Computed values

1. BaNi3Ag2 (P6/mmm): r²SCAN quadrupole coupling size (Ni) 6.26 MHz, highest NQR line (Ni) 3.30 MHz, field gradient Vzz (Ag) -14.5 ×10²¹ V/m², field gradient's asymmetry (Ag) 0.00
2. Ag2Zn8Ga (C2/m): r²SCAN resistivity times mean free path along worst axis 12.3 ×10⁻¹⁶ Ω m²
3. CsSrMn2I8 (P-3): r²SCAN+U+rVV10 net moment 0.75 μB/atom
4. Ca4RhPd2 (R-3m): r²SCAN colour CIELAB (L*) 84, colour CIELAB (a*) -4, colour CIELAB (b*) 9, colour CIELAB (C*) 10
5. Ag2PbInCl8 (P2/m): HSE theoretical gap of one spin 3.36 eV
6. YNiGa2Al2 (Cmcm): r²SCAN wavelength (dip in reflectance) 540 nm, reflectance (dip in reflectance) 56 %
7. C17H16N4 (Pc): r²SCAN+rVV10 shear modulus 5.6 GPa, Young's modulus 14.4 GPa, Poisson ratio 0.30, density 1.34 g/cm³, hydrostatic bulk modulus 11.7 GPa, universal anisotropy index 1.2
8. Ca2PtAl3 (P6_3/mmc): r²SCAN permittivity at 633 nm (ε1) -1.9, permittivity at 633 nm (ε2) 21
9. Cu2CoSeO6 (C2/c): r²SCAN+U nearest neighbours (Se–O) 1.70 Å, nearest neighbours (Cu–O) 1.94 Å, nearest neighbours (Co–O) 2.03 Å
10. FrTaCl6 (C2/c): HSE theoretical band gap 4.04 eV
11. CoNi9Ge2 (P4/mmm): r²SCAN states at the Fermi level per eV per atom of its element (Co 3d) 0.61, states at the Fermi level per eV per atom of its element (Ni 3d) 0.66, states at the Fermi level per eV per atom of its element (Ge 4s) 0.029, states at the Fermi level per eV per atom of its element (Ge 4p) 0.12
12. Ni5Pt2 (C2/c): r²SCAN mean Bader charge (Ni) 0.23 e, mean Bader charge (Pt) -0.57 e
13. YMo2SbO9 (C2/c): r²SCAN hole mass (at 17° from a) 7.2 m_e, hole mass (at 17° from the normal to the ab plane) 19 m_e
14. TlZnInCl4 (P2_1/m): r²SCAN+rVV10 elastic constant (C46) -1.1 GPa
15. Cs3LiMg2Br8 (P-3m1): r²SCAN+rVV10 nearest neighbours (Mg–Br) 2.43 Å, nearest neighbours (Li–Br) 2.74 Å, nearest neighbours (Cs–Br) 3.43 Å
16. V14WAl (Cmmm): r²SCAN shear modulus 55.6 GPa, Young's modulus 148 GPa, Poisson ratio 0.34, density 7.01 g/cm³, hydrostatic bulk modulus 151 GPa, universal anisotropy index 0.51
17. Pr5C2Cl9 (P-1): r²SCAN shifted to the HSE06 gap refractive index at long wavelengths 2.30, electronic permittivity 5.28, refractive index at 589 nm 2.66, birefringence at long wavelengths 0.295, birefringence at 589 nm 0.685, onset of direct absorption at 1 per μm 2.29 eV
18. Cu3In2(PO4)4 (P2_1/c): HSE theoretical least direct gap 3.76 eV
19. Sc3NbSn2C2 (P3m1): r²SCAN elastic constant (C11) 217 GPa, elastic constant (C12) 71.1 GPa, elastic constant (C13) 60.0 GPa, elastic constant (C33) 220 GPa, elastic constant (C44) 71.4 GPa, elastic constant (C14) -3.1 GPa
20. Li2AcPuF8 (I-4): r²SCAN shifted to the HSE06 gap onset of direct absorption at 1 per μm 4.21 eV, theoretical onset above band gap 0.50 eV, onset of direct absorption at 10 per μm 6.85 eV, direct absorption at 589 nm 0.00 per μm, efficiency of an ideal solar cell 0.5 μm thick by direct absorption 0.1 %
21. CsBiMgI6 (P312): r²SCAN+rVV10 mean Bader charge (Cs) 0.84 e, mean Bader charge (Bi) 1.22 e, mean Bader charge (Mg) 1.68 e, mean Bader charge (I) -0.62 e
22. monoclinic CsSnCl3: r²SCAN+rVV10 energy above hull 0.0 meV/atom, cohesive energy 3.36 eV/atom, density 3.59 g/cm³, formation energy with spin-orbit coupling -1.719 eV/atom; vs measured: density = 3.45 g/cm³ (monoclinic, single crystal, directly measured density)
23. ScPd2Ga (P6_3/mmc): r²SCAN quadrupole coupling size (Pd) 55.7 MHz, highest NQR line (Pd) 16.7 MHz, field gradient Vzz (Ga) 10.1 ×10²¹ V/m², field gradient's asymmetry (Ga) 0.00, quadrupole coupling size (Ga) 41.7 MHz, highest NQR line (Ga) 20.8 MHz
24. BaSrZrNbO6 (F-43m): r²SCAN interband ε2 (3 eV) 0.29, interband ε2 (5 eV) 2.9
25. Cs8O3Br2 (C2/m): r²SCAN+rVV10 mean Bader charge (Cs) 0.76 e, mean Bader charge (O) -1.45 e, mean Bader charge (Br) -0.85 e
26. La2Pt3Zn5 (Ibam): r²SCAN mean Bader charge (La) 1.61 e, mean Bader charge (Pt) -1.27 e, mean Bader charge (Zn) 0.11 e
27. Ti2Rh3In2 (R-3m): r²SCAN field gradient Vzz (Ti) 5.01 ×10²¹ V/m², field gradient's asymmetry (Ti) 0.00, quadrupole coupling size (Ti) 29.9 MHz, highest NQR line (Ti) 6.42 MHz, field gradient Vzz (In) -7.01 ×10²¹ V/m², field gradient's asymmetry (In) 0.00
28. NdAgAs2 (P4/nmm): r²SCAN nearest neighbours (Ag–As) 2.76 Å, nearest neighbours (As–As) 2.85 Å, nearest neighbours (Nd–As) 3.03 Å
29. LaFeN3 (C2/m): HSE theoretical band gap 1.74 eV
30. Y4ZrAg5 (P4/mmm): r²SCAN magnetisation 0.060 T, spin polarisation at Fermi level -1 %
31. SrMoAsO6 (P312): r²SCAN+U largest spin moment within a sphere 0.55 μB
32. NdPdZn (P-62m): r²SCAN field gradient Vzz (Zn) 1.55 ×10²¹ V/m², field gradient's asymmetry (Zn) 0.56, quadrupole coupling size (Zn) 4.58 MHz, highest NQR line (Zn) 1.30 MHz